First-principles data

Calculations on a substitutional copper impurity at the cadmium site (CuCd) in cadmium beryllium selenide Cd$_3$BeSe$_4$ in P-43m with the study of a defect (r2SCAN+rVV10, along one configuration coordinate) yield a width of the defect's emission band at half its height, at 300 K of 0.24 eV and a defect's Huang-Rhys factor of 5.5.